First-principles data

[RPBE//rev-vdW-DF2] the reaction Ru(PF3)4* → Ru(PF3)3* + PF3* on Ru(0001) (remark: the saddle has no imaginary mode on a rigid slab): activation barrier relative to the adsorbed reactant = 0.07 eV
[RPBE//rev-vdW-DF2] reaction Rh(acac)(CO)2* → Rh(acac)(CO)* + CO* on Rh(111) precovered with 10.2 O per nm², 1.57 nm² cell, acac: acetylacetonate (remark: DFT didn't follow the whole path; the reactant is unbound in this method, so this means little): activation barrier relative to the adsorbed reactant = 0.71 eV
[optB88-vdW//rev-vdW-DF2] AlCl2(a) → AlCl(a) + Cl(a) on the Mo(321) facet (remark: the same calculation in rev-vdW-DF2 missed its lab check): activation barrier relative to the adsorbed reactant = 0.13 eV
[RPBE//rev-vdW-DF2] dissociation of adsorbed cyclo[C(CH2CH3)(SiH)CHCHCHCH] into adsorbed EtCp and SiH on the Ru/Si-terminated (110) surface of CsCl-type RuSi: activation barrier relative to the adsorbed reactant = 0.63 eV
[rev-vdW-DF2] decomposition of adsorbed star-like C4 to adsorbed CCC and an adsorbed C atom over Ir(111), star-C4: three bare carbon atoms around a fourth (remark: this method missed its lab check): activation barrier relative to the adsorbed reactant = 0.74 eV
[optB88-vdW//rev-vdW-DF2] SiF2I2(ads) → SiF2I(ads) + I(ads) on Si-terminated tetragonal MoSi2(112) (remark: the same calculation in rev-vdW-DF2 missed its lab check): activation barrier relative to the adsorbed reactant = 0.23 eV, TS energy vs. gas-phase reactant = -0.43 eV
[rev-vdW-DF2] transfer of one H atom from adsorbed cyclo[CH2CHCHCHCHCH] to the Cu(111) surface to leave adsorbed C6H6 (remark: this method missed its lab check): activation barrier relative to the adsorbed reactant = 0.60 eV
[r2SCAN+rVV10//rev-vdW-DF2] the reaction Al(CH3CH(CH2)CH3)2Cl* → Al(CH3CH(CH2)CH3)2* + Cl* on Al/Ir-terminated IrAl(110) (remark: the same calculation in rev-vdW-DF2 missed its lab check; an adsorbate has partly split; the saddle has no imaginary mode on a rigid slab; the saddle is mainly another motion than the bond's breaking; the top lies below the separated reactants or products): activation barrier relative to the adsorbed reactant = 0.12 eV